When a polar o-phase (Pca21) HfO2 (111) film with 5 layers of metal ions and vacuum on both sides (polar axis: c, in-plane lattice: relaxed, reference area: as cut, adsorbates: none) is calculated with r2SCAN+rVV10 (remark: not checked against measurements), the spacing between cation layers 1 and 2 (counted from the polarization's positive face) is 2.980 Å, the spacing between cation layers 2 and 3 (counted from the polarization's positive face) is 2.991 Å, the spacing between cation layers 3 and 4 (counted from the polarization's positive face) is 2.992 Å and the spacing between cation layers 4 and 5 (counted from the polarization's positive face) is 2.980 Å.